Computed values

Crystal	Space group	Functional	Result
Au3Cd5	I4/mcm	DFT (r2SCAN)	C11 147 GPa; C12 67.4 GPa; C13 54.9 GPa; C33 142 GPa; C44 12.5 GPa; C66 38.9 GPa
Sc8Ni2Pt	#12	DFT (r2SCAN)	cell volume per atom 20 A^3/atom